Simulation summary

With r²SCAN, we obtain for orthorhombic IrSc2Si (Amm2) an interband ε2 (0.5 eV) of 45, an interband ε2 (0.75 eV) of 39, an interband ε2 (1 eV) of 41, an interband ε2 (1.25 eV) of 43, an interband ε2 (1.5 eV) of 32 and an interband ε2 (2 eV) of 19.
Calculations on rhombohedral AmAcN2 (R-3m) with r²SCAN yield an interband ε2 (0.5 eV) of 17, an interband ε2 (0.75 eV) of 11, an interband ε2 (1 eV) of 11, an interband ε2 (1.25 eV) of 9.6, an interband ε2 (1.5 eV) of 8.5 and an interband ε2 (2 eV) of 6.1.
Calculations on monoclinic Co3LaO6 (C2/m) with r²SCAN+U shifted to the HSE06 gap yield a refractive index at 589 nm (perpendicular to the ab plane) of 2.23, a refractive index at 589 nm (along a) of 2.33 and a refractive index at 589 nm (along b) of 2.33.
Calculations on tetragonal MnMgCaCl6 (P4_2nm) with HSE06 yield a sizes of the largest moments within atomic spheres (Mn) of 4.52 μB.
With r²SCAN+U shifted to the HSE06 gap, we obtain for CuFe3(PO4)4 (Pm) a refractive index at 589 nm (along b) of 1.78, a refractive index at 589 nm (at 24° from a) of 1.86 and a refractive index at 589 nm (at 27° from c) of 2.59.
Calculations on tetragonal InPd12Zr3 (P4/mmm) with r²SCAN yield an interband ε2 (0.5 eV) of 20, an interband ε2 (0.75 eV) of 16, an interband ε2 (1 eV) of 16, an interband ε2 (1.25 eV) of 22, an interband ε2 (1.5 eV) of 28 and an interband ε2 (2 eV) of 44.
With r²SCAN, we obtain for orthorhombic Ir2TaZr (Amm2) an interband ε2 (3 eV) of 19 and an interband ε2 (5 eV) of 17.
With r²SCAN, we obtain for YAgInSn (Pmmm) a bulk modulus of 70 GPa.
Calculations on tetragonal CoNd2BaS5 (I4/mcm) with r²SCAN yield a mean spins with what they induce (Co) of 3 μB.
With r²SCAN+rVV10, we obtain for tetragonal MgLiCsPo2 (I-4m2) a hole mass (in the ab plane) of 2.0 m_e and a hole mass (along c) of 0.62 m_e.
Calculations on Sr4PtAg (P4/mmm) with r²SCAN yield a wavelength (dip in reflectance) of 400 nm and a reflectance (dip in reflectance) of 12 %.
With r²SCAN, we obtain for monoclinic Ni2Ti3Hf2 (C2/m) an elastic constant (C11) of 212 GPa, an elastic constant (C12) of 120 GPa, an elastic constant (C13) of 98.6 GPa, an elastic constant (C22) of 159 GPa, an elastic constant (C23) of 118 GPa and an elastic constant (C33) of 185 GPa.
Calculations on tetragonal AgTiHf2 (P4/mmm) with r²SCAN yield a permittivity at 633 nm (ε1) of -12 and a permittivity at 633 nm (ε2) of 29.
With r²SCAN, we obtain for orthorhombic PdRhMg4La2 (Amm2) a field gradient Vzz (Rh) of 13.4 ×10²¹ V/m², a field gradient's asymmetry (Rh) of 0.60, a field gradient Vzz (Pd) of 12.4 ×10²¹ V/m², a field gradient's asymmetry (Pd) of 0.49, a quadrupole coupling size (Pd) of 198 MHz and a highest NQR line (Pd) of 56.8 MHz.
Calculations on C14H8ClCuN4 (P2/c) with r²SCAN+rVV10 yield a nearest neighbours (C–H) of 1.08 Å, a nearest neighbours (C–N) of 1.32 Å, a nearest neighbours (C–C) of 1.38 Å, a nearest neighbours (Cu–N) of 2.02 Å and a nearest neighbours (Cu–Cl) of 2.28 Å.
With r²SCAN+rVV10, we obtain for trigonal AlIn2NaCl6 (P-3m1) a mean Bader basin volume (Na) of 9.0 Å³, a mean Bader basin volume (In) of 32.3 Å³, a mean Bader basin volume (Al) of 4.2 Å³ and a mean Bader basin volume (Cl) of 30.7 Å³.
Calculations on triclinic C13H14ClN3O3Pt (P-1) with r²SCAN+rVV10 yield a mean Bader charge (N) of -0.98 e, a mean Bader charge (H) of 0.19 e, a mean Bader charge (Pt) of 0.84 e, a mean Bader charge (C) of 0.28 e, a mean Bader charge (O) of -1.18 e and a mean Bader charge (Cl) of -0.57 e.
With r²SCAN, we obtain for CoNbS2 (P21/c) a states at the Fermi level per eV per atom of its element (Co 3d) of 0.33, a states at the Fermi level per eV per atom of its element (Nb 4d) of 0.32 and a states at the Fermi level per eV per atom of its element (S 3p) of 0.061.
Calculations on PdN2Se (Cmcm) with r²SCAN+rVV10 yield an electrons per atom (filled shells, Pd 4d) of 9.0, a band centre from the Fermi level (filled shells, Pd 4d) of -2.88 eV, an electrons per atom (filled shells, N 2p) of 3.0, a band centre from the Fermi level (filled shells, N 2p) of -6.67 eV, an electrons per atom (filled shells, Se 4p) of 4.3 and a band centre from the Fermi level (filled shells, Se 4p) of -3.38 eV.
With r²SCAN, we obtain for orthorhombic PdNi2 (Pnma) a states at the Fermi level of 1.04 per eV per atom.
With r²SCAN, we obtain for Sr2IrGa7 (P-4m2) an electrons per atom (filled shells, Ir 5d) of 8.2, a band centre from the Fermi level (filled shells, Ir 5d) of -2.27 eV, an electrons per atom (filled shells, Ga 4s) of 1.1, a band centre from the Fermi level (filled shells, Ga 4s) of -6.75 eV, an electrons per atom (filled shells, Ga 4p) of 2.3 and a band centre from the Fermi level (filled shells, Ga 4p) of -3.36 eV.
With r²SCAN, we obtain for orthorhombic Mn4V3Nb (Pmmm) a net moment of 0.2 μB/atom.
Calculations on tetragonal Mo2VTa (P4/mmm) with r²SCAN yield an elastic constant (C11) of 388 GPa, an elastic constant (C12) of 159 GPa, an elastic constant (C13) of 161 GPa, an elastic constant (C33) of 391 GPa, an elastic constant (C44) of 45.2 GPa and an elastic constant (C66) of 49.1 GPa.
Calculations on orthorhombic ThSe2 (Pnma) with r²SCAN+rVV10 yield an elastic constant (C11) of 140 GPa, an elastic constant (C12) of 66.3 GPa, an elastic constant (C13) of 60.3 GPa, an elastic constant (C22) of 112 GPa, an elastic constant (C23) of 70.0 GPa and an elastic constant (C33) of 146 GPa.